HSE06 on r2SCAN geometries gives an O atom (bonded to 2 In and 2 Zn; 2.95 Å from the defect) at interstitial H (charge -1; as H on metal; nearest metals In at 1.9 Å, In at 2.0 Å, In at 3.6 Å, In at 3.7 Å and In at 3.7 Å) in amorphous InGaZnO4 of low density (5.53 g/cm³) (remark: such values missed their lab check; a learned potential made the glass; usually not the lowest form at this charge) a ¹⁷O quadrupolar coupling constant C_Q of 2.97 MHz. r2SCAN + Landauer transport gives Sc-decorated Σ3 (111)[1-10] STGB of BCC Mo (occupying Mo lattice sites, 2.91 solutes per nm²) (remark: this method missed its lab check on pure metals' clean boundaries; may not be converged) a segregation-induced change in GB specific resistance of 0.073 fΩ m², a resistance-area product of 0.859 fΩ m², a mean probability of electron backscattering at the interface of 51.0 % and a Landauer conductance per unit area of 0.5931 ×10¹⁵ S/m².